Simulation summary

formula & space group & system & method & out-of-plane strain normal to (0001) [%] \\
\hline
VInSbF$_6$ & P3, No. 143 & -1% biaxial strain in the (0001) plane & r²SCAN+rVV10 & 2.718 \\
SnPtS$_2$Se$_2$ & P$\bar{3}$m1, No. 164 & +1% biaxial strain in the (0001) plane & r²SCAN+D3(BJ) & -1.506 \\
W2GaC & R3m & -1.2% biaxial strain in the (0001) plane & DFT-r2SCAN & 1.770 \\
Ga$_2$Al$_2$N$_3$P & P3m1, No. 156 & -0.8% biaxial strain in the (0001) plane & DFT-r2SCAN & 0.445 \\
Li$_3$MoO$_3$F$_3$ & R3, No. 146 & -1% biaxial strain in the (0001) plane & DFT-r2SCAN & 0.509 \\
Sn4Si3C & P3m1 & +0.75% biaxial strain in the (0001) plane & DFT-r2SCAN & -0.264 \\
Sc$_2$CF$_2$ & R$\bar{3}$m, No. 166 & +0.75% biaxial strain in the (0001) plane & HSE06+D3 & -0.400 \\
CdNiC$_2$O$_6$ & R$\bar{3}$, No. 148 & -2% biaxial strain in the (0001) plane & DFT-HSE06 & 2.474 \\